Simulation summary

transition state for the gas-phase protolysis reaction WO$_2$ClI + HI → WO$_2$I$_2$ + HCl, singlet path | ωB97X-D3(BJ) | W-Cl distance (breaking bond): 2.49 Å | W-Cl Mayer bond order (breaking bond): 0.64 | H-I distance (breaking bond): 1.77 Å | H-I Mayer bond order (breaking bond): 0.64 | W-I distance (forming bond): 2.83 Å | W-I Mayer bond order (forming bond): 0.56